Computed values

Task: estimate the DFT-LDA result for SnGeSi (C2/m).
Answer: density of states within about 0.2 eV of the Fermi level 0.053 states/eV per atom

Q: What does DFT (PBEsol) give for SrPtSb (P6̄m2)?
A: The density of states within about 0.2 eV of the Fermi level is 0.478 states/eV per atom and the mean Fermi velocity is 6.232 10⁵ m/s.